DFT results

B3N2P (Imm2, #44) / PBE+D3(BJ) / calculated direct gap Eg,dir 0.549 eV
Ca3WO6 (R-3), at 8 GPa / PBE0@PBE / calculated direct gap Eg,dir 6.045 eV